Simulation summary

The etch step (*Ge)(*GeH)GeI2 + HI(g) → (*Ge)GeI3 + *GeH2 (HI breaking the Ge-Ge chain bond; once the site has reacted with 1 HI) on (110)-oriented germanium in which every top surface atom carries one H atom (1.36 nm² supercell) was studied in rev-vdW-DF2//r2SCAN+rVV10 (remark: not checked against measurements; other bonds change too), where its product energy minus the sum of the isolated reactant energies equals -1.50 eV. rutile TiO2 with 1 Y for Ti and 1 interstitial Li in 16 formula units (lowest arrangement found, stress-free, space group P1, the ideal rutile cell's axes a ≤ b) was studied in PBEsol on r2SCAN+rVV10 geometries (remark: this method missed its lab check; the rutile cell can't hold a distortion that may lower it), where its electronic contribution to the permittivity along a equals 6.70, its optical dielectric constant along the b axis equals 6.73 and its electronic (ion-clamped) permittivity along c equals 7.98. The band of the O-H stretch of weakly hydrogen-bonded OH bonded to Hf and two La (one mode per cell) at the reacting site after the step O-HfCl3* + H2O → O-HfCl2(OH)* + HCl (earlier: HfCl4 binds at O-H and loses Cl as HCl) on hydroxylated (0001) surface of hexagonal La$_2$O$_3$ with 10.0 OH groups per square nanometer (1.2 nm² supercell) was studied in rev-vdW-DF2 (remark: such values missed their lab check in r2SCAN+rVV10; one of several forms of this termination; the product may have lower forms), where its harmonic vibrational wavenumber ν̃ equals 3574 cm^-1. the pre-reaction complex of the gas-phase insertion SiH$_2$Cl$_2$ + GeH$_2$ → GeH$_2$ClSiH$_2$Cl (total electron spin 0) was studied in PW6B95-D3(BJ)//ωB97X-D3(BJ) (remark: not checked against measurements), where its 298 K enthalpy referenced to the isolated reactants equals -39.2 kJ mol⁻¹. $\mathrm{Ga_{As}}$–$\mathrm{C_{As}}$ in zincblende gallium monoarsenide (space group #216) (charge -1, atom: C with 4 Ga at 2.00 to 2.07 Å, part of the defect) was studied in HSE06 ΔSCF on r2SCAN geometries (remark: such values missed their lab check; one k-point can split like atoms by about 0.3 eV), where its C 1s binding energy minus that of carbon substituting for arsenic in charge state -1 equals 0.15 eV. A freestanding (100) thin film (t = 2.98 nm) of zirconium(III) nitride (space group #225) (13-layer slab at 300 K, current in the [011] direction, from site projections within atomic spheres) was studied in r2SCAN meta-GGA, where its fraction of the ballistic conductance carried by layer 7 from the top (Zr/N) equals 7.8 %. polar Pca2₁ HfO$_2$ containing Sc on 6.25% of cation sites together with compensating O-site vacancies on 1.56% of O sites (+2% biaxially strained (001) film, disorder represented by a single Hf$_{30}$Sc$_2$O$_{63}$ SQS, concerted polarization flip, polar and spacer layers exchanging roles) was studied in DFT-LDA (remark: the same calculation in r2SCAN+rVV10 missed its lab check; real films switch at far lower fields), where its homogeneous-switching coercive field from the path's steepest slope, forward equals 43.5 MV/cm and its ideal coercive field from the steepest point of the switching energy profile, backward equals 34.9 MV/cm. Within r2SCAN+rVV10, the band of the antisymmetric C-H stretch of CH3 bonded to Al and Rh (2 modes per cell) at the reacting site before the step Cl* + AlMe2* → AlMe2Cl (earlier: AlMe2Cl monomer dissociates at its bond to Cl) on pristine Rh(111) (1.0 nm² supercell) (remark: such values missed their lab check in r2SCAN+rVV10) is found to have a minimum harmonic wavenumber among the band's modes of 3012 cm^-1 and a position of the band's highest-lying mode in the harmonic approximation of 3044 cm^-1. Within DD-RSH-CAM, $\mathrm{Pd_{Ga}}$ in ordered Ga$_{0.25}$Al$_{0.75}$P (space group #215) (chemically ordered alloy) is found to have a maximum stable charge state, q$_{max}$ of 1 e and a lowest stable net charge of -2 e. the elementary step AlH(CH$_3$)$_2$* → Al(CH$_3$)$_2$* + H* over Al/Co-terminated CoAl(110) with 14.3 Al adatoms per nm² (0.91 nm² surface supercell) was studied in RPBE//rev-vdW-DF2 (remark: an adsorbed state may be short-lived), where its reverse barrier referenced to the products adsorbed separately equals 0.09 eV. Within r2SCAN-D4//ωB97X-D3(BJ), the gas-phase ligand exchange Ti(CH3)2I2 + Al(CH3)3 → Ti(CH3)3I + Al(CH3)2I (remark: not checked against measurements; a lower saddle may exist; part of the path wasn't followed, so the barrier may be higher) is found to have a 298 K enthalpy of the transition structure on the singlet PES relative to infinitely separated reactants of 24.0 kJ mol⁻¹. Within optB88-vdW//rev-vdW-DF2, the elementary step CH$_2$CH* → CH$_2$C* + H* at the Al/Ru-terminated (110) surface of RuAl (remark: the same calculation in rev-vdW-DF2 missed its lab check) is found to have a forward barrier E$_a$,fwd, referenced to the adsorbed reactant of 0.44 eV. the La–Re pair (neutral atoms, isolated) (lowest electronic state found, head-on collision, vs. center-of-mass energy) was studied in scalar-relativistic r2SCAN (remark: not checked against measurements), where its distance of closest approach at 1000 eV equals 0.761 Å and its distance of closest approach at 3000 eV equals 0.563 Å. An O atom (bonded to 3 In and 1 Zn; 3.86 Å from the defect) at an O vacancy holding two H (charge +2; as one H on metal and a hydroxyl; the missing O was bonded to 2 In, 1 Ga and 1 Zn; nearest metals In at 2.2 Å, Zn at 2.2 Å, In at 2.3 Å, Ga at 2.3 Å and In at 3.4 Å) in non-crystalline In–Ga–Zn oxide with [In]:[Ga]:[Zn] = 5:1:3 was studied in LAK on r2SCAN geometries (remark: such values missed their lab check; a learned potential made the glass), where its C_Q(¹⁷O) equals -2.68 MHz. Within r2SCAN+rVV10 + transition-state theory with a kT/h prefactor, an interfacial Ge dangling bond (Si₂Ge back-bonds) at SiO$_2$ on unstrained Si$_{0.5}$Ge$_{0.5}$(001) (0.5 Å into the Si0.5Ge0.5 from interface 2, total charge 0, reaction: Ge-H + H2O → Ge-OH + H2) (remark: one path at one site in one model; the products have a lower arrangement; not checked against measurements) is found to have a zero-point-corrected log10 of the reverse reaction rate in s⁻¹ at 125 °C of 0.2 and a zero-point-corrected log10 of the reverse reaction rate in s⁻¹ at 400 °C of 5.6. Within DFT (PBEsol), randomly distributed substitutional Sb on Al sites in aluminium (space group #225) (defect-to-lattice-site ratio 12.0:100) (remark: a cell changed shape, which a film might not allow) is found to have a typical nearest-neighbour Sb–Sb separation of 3.28 Å, a typical d$_{NN}$(Sb→Al) of 2.87 Å and a typical nearest-neighbour Al–Al separation of 2.78 Å.